{"compound": "Si at the Σ9 (114)[1-10] symmetric tilt grain boundary in fcc Rh", "system": "0.82 solute atoms per nm²", "method": "r²SCAN", "remark": "this method missed its lab check", "segregation energy from its most stable site in bulk Rh (negative if bound) (most stable site) [eV]": -0.41}
{"compound": "Si diffusion along the coincidence interface of Rh(111) with Si-terminated 3C-SiC(111)", "system": "domain-matched at 4:3 surface unit cells, 30° twist, SiC carrying strains of 0.7% and 0.7%", "method": "RPBE", "remark": "the same calculation in r2SCAN missed its lab check; an idealized interface", "segregation energy from its most stable site in bulk Rh (negative if bound) [eV]": -0.11}
{"compound": "interphase-boundary diffusion of Au along coincidence-matched Rh(111)/Al-terminated α-Al₂O₃(0001)", "system": "domain-matched at 3:1 surface unit cells, 30° twist, Al₂O₃ carrying strains of -2.2% and -2.2%", "method": "RPBE", "remark": "the same calculation in r2SCAN missed its lab check; an idealized interface; the cell's two interfaces act on each other across the thin layer", "segregation energy from its most stable site in bulk Rh (negative if bound) [eV]": -0.29}
{"compound": "in-plane Cu diffusion at the Rh(111)/TiN(111) coincidence interface (N-terminated TiN)", "system": "domain-matched at 16:13 surface unit cells, 13.9° twist, TiN carrying strains of -0.4% and -0.4%", "method": "RPBE", "remark": "the same calculation in r2SCAN missed its lab check; an idealized interface", "segregation energy from its most stable site in bulk Rh (negative if bound) [eV]": -0.46}